With PBEsol on HSE06 geometries, we obtain for Ni_{Ga} in hexagonal gallium nitride (charge 0, spin 3/2, about C3v symmetry, nucleus: Ni with 4 N at 1.94 to 1.95 Å, part of the defect and with the most spin) (remark: transition-metal guests' couplings missed their lab check; much of the isotropic part may be the PAW potential's error; the orbital term is left out, and may be large) an isotropic ⁶¹Ni hyperfine coupling a of 37.7 MHz.
With transition-state theory on rev-vdW-DF2//r2SCAN+rVV10, we obtain for the reaction MoCp2H2 → MoH(C5H5)2* + H* (MoCp2H2 = bis(cyclopentadienyl)dihydridomolybdenum) on a-WO3 with 4.1 OH/nm² (W native oxide model) (at a gas pressure of 10 Pa, in a 1.46 nm² simulation cell) (remark: this method missed its lab check on sticking probabilities; a higher saddle may lie on the way; an unconfirmed saddle; one patch of a glass that a learned potential made; with estimated vibrations) a log10 of the rate constant of the reaction from the adsorbed state in s⁻¹ (250 °C) of -0.5.
With r2SCAN+rVV10, we obtain for a restructured amorphous SiO2 surface bearing free OH groups following uptake of 5.5 HCl per nm² (lateral cell area of 1.45 nm²) (remark: a rebuilt layer, which a real surface needn't reach; from a provisional projection; one patch of a glass that a learned potential made) a mean ICOHP of the intact back bonds to Si before the modification (surface O bonded to 1 H of the added atoms) of -8.92 eV and a mean ICOHP of the intact back bonds to Si after the modification (surface O bonded to 1 H of the added atoms) of -8.91 eV.
Calculations on the Σ31 (7-32)[11-2] symmetric tilt grain boundary in diamond-cubic Si with DFT-r2SCAN (remark: may depend on the cell's size) yield a shortest Si-Si distance of 2.29 Å.
Calculations on monoclinic (P21/c) HfO2 with Er on 6.25% of the cation sites and compensating vacancies on 1.56% of the O sites (clamped to the polar phase's (001) plane at -2% biaxial strain, in its own lowest orientation, one quasi-random Hf30Er2O63 cell) with DFT-PBEsol (remark: not checked against measurements) yield a mean static permittivity (at fixed strain) of 17.1, a static permittivity normal to the film (at fixed strain, with its long axis along the film's normal and its twofold axis in the film's plane) of 15.0, a mean optical permittivity of 4.92, a lowest principal static permittivity (at fixed strain) of 14.6, a middle principal static permittivity (at fixed strain) of 17.9 and a highest principal static permittivity (at fixed strain) of 18.7.
With DFT-r2SCAN, we obtain for an O atom (bonded to 1 In and 2 Ga; 3.77 Å from the defect) at interstitial H (charge -1; as H on metal; nearest metals Ga at 1.6 Å, Zn at 1.8 Å, Ga at 3.0 Å, Ga at 3.3 Å and Zn at 3.4 Å) in In-Ga-Zn oxide (amorphous, 1:3:2 metal atomic ratio) (remark: not checked against measurements; a learned potential made the glass; usually not the lowest form at this charge; without the cell's charged background, about 0.2 eV higher per unit of positive charge; with the core hole its sign may differ) an initial-state O 1s binding-energy shift (relative to its element's mean in the defect-free film) of -0.02 eV and an initial-state O 1s binding-energy shift (relative to the same atom without the defect) of -0.10 eV.
Calculations on oxygen vacancy (V_O) in amorphous indium gallium zinc oxide with In:Ga:Zn = 1:1:4 (structure 4, 156 atoms per cell, E_F = E_C, μ = ½E(O2)) with DD-PBE0 (remark: a learned potential made the glass; not checked against measurements; corrected for the glass's own relaxation) yield a formation energy at the most stable site (charge +2) of 3.12 eV and a formation energy at the most stable site (charge 0) of 2.42 eV.
Calculations on an I atom (bonded to 2 Ru of the surface) of reacted SiH2I2 (split into SiH (on Ru), H (on Ru), I (on Ru) and I (on Al and Ru)) on bare RuAl(110) surface (adsorption density 1.00 nm⁻²) with PBEsol ΔSCF on r2SCAN+rVV10 geometries (remark: its lab check passed, but had no case like this; other products may be lower) yield a core-level I 3d5/2 binding energy (from the Fermi level, calibrated to one measured line) of 619.68 eV.
Calculations on the reaction OH* + MeSO3H → O3SMe* + H2O (MeSO3H = methanesulfonic acid) on amorphous HfO2 with 6.7 OH/nm² (at a gas pressure of 10 Pa, in a 1.19 nm² simulation cell) with transition-state theory on rev-vdW-DF2//r2SCAN+rVV10 (remark: this method missed its lab check on sticking probabilities; no saddle was found; one patch of a glass that a learned potential made; other bonds change too; with estimated vibrations) yield a log10 of the net rate per site in s⁻¹, ignoring competing reactions (150 °C) of 4.4, a log10 of the net rate per site in s⁻¹, ignoring competing reactions (250 °C) of 3.0, a log10 of the net rate per site in s⁻¹, ignoring competing reactions (350 °C) of 2.4 and a log10 of the net rate per site in s⁻¹, ignoring competing reactions (450 °C) of 2.4.
Calculations on slip by 1/3[11-20] on the (0001) plane in molybdenum phosphide (No. 187) with DFT-r2SCAN (remark: not checked against measurements) yield a unstable stacking fault energy (relaxed only along the normal) of 2563 mJ/m², a fraction of the slip at the energy's maximum (relaxed only along the normal) of 0.5 and a greatest restoring stress (relaxed only along the normal) of 32.02 GPa.
Calculations on the reaction Ni* + SiF4(g) → [1 Si in Ni's place, with 2 F adsorbed]* + NiF2(g) at a top Ni atom (originally bonded to 5 O) on bare NiO(100) (1.38 nm² cell) with r2SCAN+rVV10 (remark: not checked against measurements) yield a reaction energy of the conversion of 3.23 eV.
With CCSD(T)//ωB97X-D3(BJ), we obtain for the reaction GeH(NH2)3(g) + e⁻ → GeH(NH2)2⁻(g) + NH2(g) (remark: not checked against measurements) a thermochemical threshold energy at 0 K of 2.33 eV.
With r2SCAN+rVV10//rev-vdW-DF2, we obtain for the elementary step SiF2I2* + * → SiFI2* + F* on NiSi2(111) with Si termination (remark: the same calculation in rev-vdW-DF2 missed its lab check; only an estimate, as no saddle converged) an activation barrier from the adsorbed reactant of 0.61 eV and an energy of the transition state relative to the gas-phase reactant of 0.10 eV.
With HSE06+rVV10 on r2SCAN+rVV10 geometries, we obtain for one In atom on a free-standing pristine HfSe2 monolayer with the octahedral 1T structure (remark: the same calculation in r2SCAN+rVV10 missed its lab check) a binding energy (at its deepest site, against the free atom, positive if bound) of 2.19 eV.
With PW6B95-D3(BJ)//ωB97X-D3(BJ), we obtain for the gas-phase reaction MoH2Cp2 + SiF(OSiH3)3 → MoHCp2F + SiH(OSiH3)3 (second reactant: a molecular model of a fluoride; surface modeled: silica) (remark: not checked against measurements) a reaction enthalpy at 298 K of 135.3 kJ/mol.
With optB88-vdW//rev-vdW-DF2, we obtain for the reaction Ir(EtCp)(CO)2* + O* → Ir(CO)2* + cyclo[C(CH2CH3)(O)CHCHCHCH]* on Ir(111) (remark: this method puts whole depositions too far uphill) a reaction energy (each species adsorbed separately) of 0.18 eV.
Calculations on bis(ethylcyclopentadienyl)ruthenium adsorbed on a full inhibitor layer of pyridine (bound by pyridine → C5H4N* + ½ H2; 4.6 per nm²) on bare (110) face of molybdenum (lateral cell area: 1.54 nm²) with transition-state theory on rev-vdW-DF2//r2SCAN+rVV10 (remark: not checked against measurements; with estimated vibrations) yield a Arrhenius activation energy of molecular desorption (250 °C) of 0.55 eV, a log10 of the rate constant of molecular desorption in s⁻¹ (150 °C) of 11.6 and a log10 of the rate constant of molecular desorption in s⁻¹ (250 °C) of 12.9.
With HSE06 (partly with r2SCAN force constants) + T-matrix and Boltzmann transport, we obtain for Sn_{Ga} in 3C-gallium phosphide (+1 charge state, 1 × 10²⁰ defects per cm³, excluding phonon scattering by free carriers) (remark: the same calculation in r2SCAN missed its lab check on dopants that give free carriers; the defect's scattering is probably a little low) a reduction of the lattice thermal conductivity at 300 K of 45 % and an added thermal resistivity at 300 K of 7.3 m K/kW.
Calculations on oxygen vacancy in amorphous mixed Ga–Zn oxide, metal ratio Ga:Zn = 2:1 (realization no. 8 of the 168-atom cell) with DD-PBE0 (remark: a learned potential made the glass; not checked against measurements; corrected for the glass's own relaxation) yield a long-range migration barrier from the deepest site (charge +2) of 1.56 eV.
With RPBE ΔSCF on r2SCAN+rVV10 geometries, we obtain for a surface Ru atom (bonded to 9 Ru, and to O of the adsorbate; level with the adsorbate-free surface's top heavy atom) beside intact adsorbed EtOH on adsorbate-free Ru (0001) facet (adsorption density 0.99 nm⁻²) a core-level Ru 3d5/2 binding energy (from the Fermi level, calibrated to one measured line) of 279.82 eV and a core-level Ru 3d5/2 binding-energy shift (relative to the substrate's own line) of -0.18 eV.
Calculations on the cubic stacking inclusion, four layers thick, on (0001) in indium nitride (No. 186) (both boundaries taken together) with PBEsol on r2SCAN geometries yield a step in an electron's potential energy across the fault (going towards the cation face) of -0.329 eV.
With r2SCAN+rVV10, we obtain for an unsupported 6-cation-layer slab model of the (11-20) surface of α-Al2O3 (corundum, R-3c) (NH3 adsorbed on both surfaces at 2 per 36 Å² each, indexed to lattice parameters 4.8, 4.8 and 13.0 Å) (remark: not checked against measurements; sensitive to the arrangement of H; the k-mesh can miss a band edge) an ionisation energy (mean of both faces) of 4.95 eV.
With PBE0-D3(BJ)//ωB97X-D3(BJ), we obtain for the gas-phase dissociation SFBr → SBr + F (remark: not checked against measurements) a bond dissociation energy at 0 K of 3.35 eV.
Calculations on Yb-doped monoclinic Hf0.5Zr0.5O2 (P21/c) with Yb on 6.25% of cation sites and charge-compensating vacancies on 1.56% of O sites (zero stress, one Hf15Zr15Yb2O63 special quasirandom structure (SQS)) with DFT (LDA) yield a mean static permittivity (at fixed strain) of 18.1, a lowest principal static permittivity (at fixed strain) of 15.1, a middle principal static permittivity (at fixed strain) of 18.9 and a highest principal static permittivity (at fixed strain) of 20.3.